Within transition-state theory on RPBE//r²SCAN+rVV10, the etch step (*Si)Ge(OH)3 + HCl(g) → *SiH + GeCl(OH)3(g) (HCl breaking the last Ge-Si back bond) on Si(111), with one H on each top Si atom (1.15 nm² cell) (remark: r2SCAN+rVV10 missed its lab check on barriers) is found to have a log10 of the forward rate per vacant site (s⁻¹) from the gas at a reactant partial pressure of 1 Torr and 25 °C of -27.8, a log10 of the forward rate per vacant site (s⁻¹) from the gas at a reactant partial pressure of 1 Torr and 250 °C of -15.3, a log10 of the forward rate per vacant site (s⁻¹) from the gas at a reactant partial pressure of 1 Torr and 600 °C of -8.5 and a log10 of the forward rate constant (s⁻¹) at 25 °C, starting from the adsorbed reactant of -19.3.
gaseous Ta(CH2Ph)Cl4⁻ (doublet, anion of: (benzyl)tetrachlorotantalum) was studied in ωB97X-D3(BJ), where its tantalum–carbon distance (centre to ligand) equals 2.177 Å, its min. Ta-Cl distance (centre to ligand) equals 2.344 Å, its longest Ta–Cl distance from the central atom to a ligand equals 2.421 Å, its min ∠C-Ta-Cl equals 89 °, its largest ∠C–Ta–Cl equals 123 ° and its smallest angle subtended at tantalum by two bonded chlorine atoms equals 88 °.
Within optB88-vdW//rev-vdW-DF2, the CH2CC/Mo(321) adsorption system (remark: the same calculation in rev-vdW-DF2 missed its lab check) is found to have an energy of formation from CH4(g) and H2(g) of 2.17 eV.
Si dangling bond with two Si and one O back bonds near the Si(001)/HfO2 interface (0.4 Å into the Si from interface 1, the upper (001) face of Si against HfO2, total charge 0, reaction: Si• + HF → Si-F + H) was studied in RPBE + transition-state theory with a kT/h prefactor (remark: one path at one site in one model; the released atom ends up bonded, not free; an end point may not be fully relaxed; more than one step, with one saddle converged; the reactants have a lower arrangement; not checked against measurements), where its log10 kf (kf in s⁻¹, ZPE-corrected) at 125 °C equals 10.4 and its log10 kf (kf in s⁻¹, ZPE-corrected) at 400 °C equals 11.6.
A C atom (bonded to H and 2 C, and to Al of the surface) of intact adsorbed pyrrole on clean α-Al2O3(0001) surface (coverage 0.73 per nm²) was studied in r²SCAN ΔSCF on r²SCAN+rVV10 geometries (remark: not checked against measurements), where its core-level C 1s binding-energy shift (relative to C bonded to H and 2 C in gaseous pyrrole) equals 0.40 eV, its initial-state part of the C 1s shift (relative to C bonded to H and 2 C in gaseous pyrrole) equals 1.34 eV and its final-state (screening) part of the C 1s shift (relative to C bonded to H and 2 C in gaseous pyrrole) equals -0.94 eV.
wurtzite-structure Ga0.75Sc0.25N with 8.33% of its cation sites occupied by Lu (stress-free, one quasi-random Ga32Sc12Lu4N48 cell, lowest unconstrained path found for polarization reversal in 48 formula units) was studied in HSE06 on r²SCAN+rVV10 geometries, where its calculated bandgap (at the transition state) equals 3.20 eV.
Within PBEsol (partly with r²SCAN force constants) + T-matrix and Boltzmann transport, a substitutional antimony impurity at the zirconium site in monoclinic zirconium dioxide (charge +1, no free-carrier scattering, 1e20 defects/cm³, averaged over directions) (remark: the same calculation in r2SCAN missed its lab check on dopants that give free carriers; the defect's scattering is probably a little low; the host's anharmonic force constants fit less well than usual) is found to have a lattice contribution to thermal conductivity at room temperature including boundary scattering with Lb = 20 nm of 4.73 W/mK, a lattice contribution to thermal conductivity at room temperature including boundary scattering with Lb = 100 nm of 6.56 W/mK and a lattice contribution to thermal conductivity at room temperature including boundary scattering with Lb = 1000 nm of 8.31 W/mK.
wurtzite AlN with Er on 41.7% of the cation sites (stress-free, one quasi-random Al28Er20N48 cell, single domain) was studied in DFT (LDA) (remark: not checked against measurements), where its stiffness tensor element c11 equals 245 GPa, its stiffness tensor element c12 equals 135 GPa, its stiffness tensor element c13 equals 131 GPa, its stiffness tensor element c33 equals 192 GPa and its stiffness tensor element c44 equals 74 GPa.